First-principles data

Within rVV10, YFeF6 (space group No. 12) is found to have a volume of 14 Å³/atom.

β-Ta2N was studied in DFT-r2SCAN, where its density of states within about 0.4 eV of the Fermi level equals 0.345 states/eV per atom.